Calculated properties

crystal & space group & method & density of states within about 0.2 eV of the Fermi energy [states/eV per atom] & average v$_F$ [10⁵ m/s] & spin polarisation of the electronic states near the Fermi level [%] & maximum atom-resolved spin moment [μB] \\
\hline
half-Heusler MnCoSb & F-43m & revPBE & 0.594 & 3.266 & 84.37 & 3.222 \\